First-principles data

germanane (germanium monohydride) [P-3m1], 2D slab, 1-layer
functional: MS2
electron effective mass m*: 0.08 m₀

tetragonal Ca2PbTiO6 [I4/m]
functional: PBEsol
electron effective mass m*: 0.42 m₀

tetragonal Sc2AsPO8 [I-4m2]
functional: LDA
remark: doubtful
electron effective mass m*: 0.88 m₀

tetragonal TlAgAl2F8 [I4/mmm]
functional: AM05
electron effective mass m*: 1.55 m₀

orthorhombic PbSnCl4 [Pmn21]
functional: PBE
electron effective mass m*: 0.85 m₀

Cd2I3Cl [R-3m], sheet, 2 layers
functional: MS2
electron effective mass m*: 0.45 m₀

Ca2TiMn2O8 [C2/m]
functional: PBEsol
remark: doubtful
electron effective mass m*: 2.04 m₀

orthorhombic MgCl2 (anhydrous magnesium chloride) [Pmma], 2D slab, 1-layer
functional: rev-vdW-DF2
electron effective mass m*: 0.40 m₀

rhombohedral BiSbTe3 [R3m], 2D slab, 1-layer
functional: LDA
electron effective mass m*: 0.09 m₀

rocksalt barium monotelluride
functional: LDA
electron effective mass m*: 0.33 m₀

orthorhombic LiBiI4 [Imma]
functional: PBE
electron effective mass m*: 0.40 m₀

2H-tungsten(IV) telluride
functional: optB88-vdW
electron effective mass m*: 0.44 m₀

orthorhombic Ga3AlP4 [Amm2]
functional: SCAN
remark: doubtful
electron effective mass m*: 0.48 m₀

monoclinic CaH4CdO4 [P2/m]
functional: LDA
electron effective mass m*: 0.39 m₀

Sc5InN6 [C2/m]
functional: PBE
electron effective mass m*: 0.31 m₀

monoclinic Ga3Se2S [Cm], 2D slab, 1-layer
functional: PBE+D3(BJ)
electron effective mass m*: 0.19 m₀